Calculated properties

When C8H20Cl4MoO2 (P21/c) is calculated with r2SCAN+rVV10 shifted to the HSE06 gap, the refractive index extrapolated to infinite wavelength is 1.73, the electronic dielectric constant is 3.01, the index of refraction at 589 nm is 1.76, the long-wavelength Δn is 0.019, the Δn at 589 nm is 0.045 and the lowest photon energy with direct absorption coefficient α$_{dir}$ ≥ 1 μm⁻¹ is 1.85 eV.

When monoclinic Zn$_{3}$V$_{4}$Ta$_{2}$N$_{3}$ (C2/c, No. 15) is calculated with DFT-r2SCAN, the n(Ta 5d) per atom summed over filled states is 3.9, the occupied Ta 5d band centre relative to E$_{F}$ is -3.00 eV, the n(V 3d) per atom summed over filled states is 3.9, the occupied V 3d band centre relative to E$_{F}$ is -2.67 eV, the n(Zn 3d) per atom summed over filled states is 9.9 and the occupied Zn 3d band centre relative to E$_{F}$ is -7.57 eV.